First-principles data

LaRuCoB2 (No. 119) | mBEEF | ΔEf: -0.4 eV per atom
HfRuPdGa (No. 119) | PET-OMat-S (machine-learned potential) | ΔEf: -0.6 eV per atom
Ba2PtSe (No. 166) | PBEsol | mean atomic volume: 33 Å3/atom
ZnWO4 (I41/a) | PET-OMat-S (machine-learned potential) | frequency of the lowest Γ-point optical mode (negative values denote imaginary frequencies): -100.2 1/cm
rock-salt KCl, at the lattice parameters of TlCl | GW (G0W0@PBE) | computed lowest direct bandgap: 8.110 eV; vs observed: unstrained KCl (Fm-3m): band gap = 8.7 eV
Heusler HfPd2Sn, ε_biax = +1.6% in the (001) plane, all other strains zero | r²SCAN | frequency of the lowest Γ-point optical mode (negative values denote imaginary frequencies): 77.55 1/cm
Nb2TaMo4 (R3m) | SevenNet-l3i5 (machine-learned potential) (remark: without LO-TO splitting) | maximum zone-center phonon frequency (no LO-TO splitting): 233 1/cm
Ta4Nb3 (No. 191), -3.6% (0001) biaxial strain | AM05 | DOS near EF (about ±0.2 eV): 0.802 states/eV per atom | strain energy per atom: 58.57 meV atom⁻¹ | ⟨σ∥⟩ (tension positive): -16.01 GPa